{"formula": "(10-12)-oriented P5 Sc4 Zr1 surface", "sg": "No. 194", "xc": "r2SCAN meta-GGA", "vacuum work function [eV]": 3.8}
{"formula": "WO (tungsten monoxide)", "sg": "No. 66", "xc": "r²SCAN+U", "modulus of rigidity (G) [GPa]": 20, "tensile modulus [GPa]": 58}
{"formula": "B4 S1 Zr3", "sg": "No. 187", "xc": "r2SCAN meta-GGA", "bulk modulus B0 [GPa]": 211}
{"formula": "N4 Pb1 Si1 W1", "sg": "No. 173", "xc": "r2SCAN meta-GGA", "bulk modulus B0 [GPa]": 64}
{"formula": "Cl2 In1 Na1", "sg": "No. 8", "xc": "G0W0 with spin-orbit coupling", "calculated band-gap energy [eV]": 4.0}
{"formula": "Ba2 Cu1 O3", "sg": "No. 12", "xc": "an independent-particle absorption spectrum (r²SCAN+U)", "theoretical maximum solar cell efficiency for a film 100 nm thick [%]": 16.9}
{"formula": "Ga1 In4 Ir2 Rh1", "sg": "No. 118", "xc": "DFT (PBEsol)", "total magnetic moment per atom [μB per atom]": 0.0}
{"formula": "Cs2NpO4 (cesium neptunate)", "sg": "No. 139", "xc": "r²SCAN+U", "calculated band-gap energy [eV]": 2.1}